{"compound": "trigonal Zn₂SeTe", "space_group": "P3m1", "method": "PBE", "directionally averaged hole effective mass (harmonic mean) [m0]": 0.195, "G_Hill [GPa]": 23.44, "Hill-averaged Young's modulus [GPa]": 60.47, "elastic tensor component C11 [GPa]": 80.99, "elastic tensor component C12 [GPa]": 34.81}